{"compound": "Al(CH3)F* → AlF* + CH3* on Al/Co-terminated CoAl(110)", "method": "rev-vdW-DF2", "aluminum-carbon distance in the activated complex (bond being broken) [angstrom]": 2.31, "ν‡ (magnitude of the imaginary frequency, fixed slab) [1/cm]": 56, "net Bader charge of the adsorbate at the transition state [e]": 0.51, "ZPE difference between transition state and initial state [eV]": -0.01}
{"compound": "reaction Al(C2H5)(acac)* → Al(acac)* + C2H5* on Al/Rh-terminated RhAl(110)", "system": "acac: acetylacetonate", "method": "rev-vdW-DF2", "aluminum-carbon distance in the activated complex (bond being broken) [angstrom]": 3.24, "ν‡ (magnitude of the imaginary frequency, fixed slab) [1/cm]": 32, "net Bader charge of the adsorbate at the transition state [e]": 0.87, "ZPE difference between transition state and initial state [eV]": 0.02}